Calculated properties

formula; system; method; remark; net Ni deposition per ALD cycle at 300 °C [atoms/nm²]; net Si deposition per ALD cycle at 300 °C [atoms/nm²]
thermal ALD of NiSi on Ni/Si-terminated NiSi(111) from Ni(EtCp)2, then Si2H6; doses: 10 Pa for 2 s then 100 Pa for 10 s, with 5 s purges; a mean-field microkinetic model on rev-vdW-DF2 (worse than guessing on published processes); "this model missed its lab check; growth from the precursor alone may be false; the model has no sink for the precursor's carbon, so any that stays limits growth; self-limited growth, off the film's composition, with solid C favoured; not yet steady"; 2.7; 5.4